Calculated properties

Task: estimate the RPBE on r2SCAN+rVV10 geometries result for a shorted capacitor of polar (Pca21) Hf0.5Zr0.5O2 (001) between Si-ended CoSi2(001) electrodes (8 cation planes thick, ordered alloy, fluorite-type CoSi2 strained to fit the film, abrupt single-domain model, polarization counted from cubic fluorite, with 1/2 O added and 1/2 H added for each outermost cation at its top interface) (remark: not checked against measurements; the electrode is strained by up to 5.1%; an electrode reconstructed; electrons in the film probably pin an interface's barrier).
Answer: difference in electron barrier height averaged over both contacts (upward minus downward polarisation) -1.02 eV

Q: What does PBEsol on r2SCAN+rVV10 geometries give for a ferroelectric o-phase (Pca21) Hf₀.₅Zr₀.₅O₂ (111) layer between two grounded Ru (0001) contacts (6 cation planes thick, ordered alloy, hcp Ru strained to fit the film, abrupt single-domain model, polarization counted from cubic fluorite, with W in place of the metal of the electrode's first plane at its top interface) (remark: not checked against measurements)?
A: The difference in electron barrier height averaged over both contacts (upward minus downward polarisation) is -0.26 eV and the [E(P↑) − E(P↓)]/A is 0.05 J m-2.

Q: What does r2SCAN+rVV10 give for a short-circuited capacitor of tetragonal P4mm PbZr₀.₅Ti₀.₅O₃(001) with TiN(001) electrodes (16 cation planes thick, ending in (Zr,Ti)O2 below and PbO above, ordered alloy, rock-salt TiN strained to fit the film, abrupt single-domain model) (remark: not checked against measurements; the electrode is strained by up to 5.5%; sensitive to spin; carriers spilled into the film in r2SCAN+rVV10, so barriers and fields reflect a pinned band edge, not the interface; electrons in the film probably pin an interface's barrier)?
A: The difference in electron barrier height averaged over both contacts (upward minus downward polarisation) is 0.49 eV.

Q: What does LDA on r2SCAN+rVV10 geometries give for a shorted capacitor of polar (Pca21) Hf0.5Zr0.5O2 (001) between Ti-ended TiN(111) electrodes (8 cation planes thick, ordered alloy, rock-salt TiN strained to fit the film, abrupt single-domain model, polarization counted from cubic fluorite, with Pt in place of the metal of the electrode's first plane at its top interface) (remark: not checked against measurements; an electrode reconstructed)?
A: The difference in electron barrier height averaged over both contacts (upward minus downward polarisation) is 0.34 eV and the [E(P↑) − E(P↓)]/A is -2.05 J m-2.